First-principles data

crystal; space group; case; method; remark; electron effective mass [m_e]
KLaTi2O6; Amm2; on the lattice of KLaZr2O6; DFT (PBEsol); -; 1.98
orthorhombic O₆Pb₂SnTi; #25; -; DFT (PBEsol); -; 0.60
Ba2ZnTeO6; Fm-3m; +2% biaxial strain in the (001) plane; r2SCAN meta-GGA; -; 0.25
rock-salt CsF; #225; -; rVV10; -; 0.40
monoclinic InKP₂S₇; #5; -; r2SCAN meta-GGA; doubtful; 1.77
rhombohedral ordered Cd₀.₆Zn₀.₄S; #160; -1% uniaxial deformation along [112̄0]; DFT (PBE); -; 0.14
monoclinic Li₂N₂O₃S₃; #5; -; r2SCAN meta-GGA; -; 1.99
monoclinic O₆Ti₂Zr; #5; -0.75% isotropic strain within the (100) plane; DFT-LDA; -; 1.25